formula	space group	theory	average volume per atom [Å³/atom]
zinc-blende GeC	F-43m	DFT-LDA	12
Cr$_{2}$Mo	Fd-3m	DFT (PBEsol)	13